{"formula": "amorphous In-Ga-Zn oxide (In:Ga:Zn = 2:1:3)", "case": "O atom (bonded to 2 In and 2 Zn at 2.04 to 2.16 Å), defect-free, quenched sample 5", "xc": "r2SCAN with semicore states", "remark": "such values missed their lab check; a learned potential made the glass", "oxygen-17 quadrupolar coupling C_Q [MHz]": 3.41}